crystal  symmetry  experimental value  method  result
Mn13Al4Sb2Si2O28  C2/m  refractive index = 1.92 (katoptrite, single crystal, at 589 nm, least principal value)  r2SCAN+U shifted to the HSE06 gap  refractive index at long wavelengths 1.85; electronic permittivity 3.41; refractive index at 589 nm 1.88; birefringence at long wavelengths 0.036; birefringence at 589 nm 0.035; Abbe number 34
Mo3N2  R-3c, rhombohedral  -  r2SCAN  unscreened plasma energy of free electrons 4.28 eV; least unscreened plasma energy over polarisations 3.73 eV; lowest plasmon 15.21 eV; sunlight absorbed by an opaque piece 38 %; daylight through a 10 nm film 17 %; width of hyperbolic range 0.00 eV